- monoclinic HfO2 [P21/c], Sn on Hf's site next to interstitial Li, charge 0, spin 1/2, about C1 symmetry, nucleus: O with 2 Hf at 2.03 to 2.13 Å, 1 Sn at 2.14 Å and 1 Li at 2.22 Å, 2.14 Å from the atom with the most spin: DD-PBE0 on HSE06 geometries (remark: this charge is never the stable one; the sign means little, as η is near 1) ¹⁷O CQ 1.87 MHz
- alpha-Al2O3 [R-3c], Mg on Al's site next to Mg on Al's site, charge 0, spin 1, about Ci symmetry, nucleus: O with 4 Al at 1.85 to 2.00 Å, 2.62 Å from the atom with the most spin, mean of 2 alike: r²SCAN on HSE06 geometries ¹⁷O CQ 2.02 MHz, atomic spin population (Voronoi partitioning) 0.031 electrons
- ordered Hf₀.₅Zr₀.₅O₂ [Pc], Sr–Mg complex (Sr_Hf–Mg_Hf), polar orthorhombic phase, Hf and Zr in alternate (001) planes, charge -1, spin 1/2, about C1 symmetry, nucleus: O with 2 Zr at 2.11 to 2.22 Å, 1 Hf at 2.18 Å, 1 Mg at 2.24 Å and 1 O at 2.40 Å, 3.14 Å from the atom with the most spin: DD-PBE0 on HSE06 geometries (remark: this charge is never the stable one; the sign means little, as η is near 1) ¹⁷O CQ -1.15 MHz
- monoclinic ZrO2 [P21/c], F on O's site next to Ti on Zr's site, charge -1, spin 1, on the O site with 3 Zr at a mean 2.09 Å, about C1 symmetry, nucleus: O with 3 Zr at 2.12 to 2.20 Å and 1 Ti at 2.29 Å, 2.29 Å from the atom with the most spin: r²SCAN on HSE06 geometries (remark: the sign means little, as η is near 1) ¹⁷O CQ -0.83 MHz
- magnesium oxide [Fm3̄m], Ti–Sc complex (Ti_Mg–Sc_Mg), charge +1, spin 1, about C2v symmetry, nucleus: O with 5 Mg at 2.10 to 2.13 Å and 1 Ti at 2.13 Å, 2.13 Å from the atom with the most spin, mean of 2 alike: r²SCAN on HSE06 geometries ¹⁷O CQ 0.69 MHz, atomic spin population (Voronoi partitioning) 0.033 electrons
- alpha-quartz germanium dioxide, substitutional Al impurity at the Ge site, charge 0, spin 1/2, about C1 symmetry, nucleus: O with 1 Al at 1.72 Å and 1 Ge at 1.72 Å, 2.68 Å from the atom with the most spin: r²SCAN on HSE06 geometries (remark: HSE06, which gave the structure, may spread the hole too far) ¹⁷O CQ -4.77 MHz, atomic spin population (Voronoi partitioning) 0.179 electrons
- anatase TiO2 [I41/amd], Cr on Ti's site, charge +2, spin 1, about Cs symmetry, nucleus: O with 1 Cr at 1.78 Å and 2 Ti at 2.02 Å, 1.78 Å from the atom with the most spin: r²SCAN on HSE06 geometries (remark: a lower, rearranged state exists; the ground state is unsure) ¹⁷O CQ -1.94 MHz, atomic spin population (Voronoi partitioning) -0.023 electrons